Simulation summary

Calculations on Sr2PdPt (space group R3m) with HSE12 yield a near-Fermi-level density of states (DOS, window half-width ≈ 0.2 eV) of 0.549 states/eV per atom, an average Fermi velocity of 3.090 10⁵ m/s, a G_VRH of 8.64 GPa, a Hill-averaged Young's modulus of 23.22 GPa, a second-order elastic constant C11 of 63.04 GPa and a second-order elastic constant C12 of 40.23 GPa.

Calculations on Sc3VO4Br4 (space group Fmm2) (at 1.5 GPa) with DD-RSH-CAM yield a theoretical band gap Eg of 4.85 eV.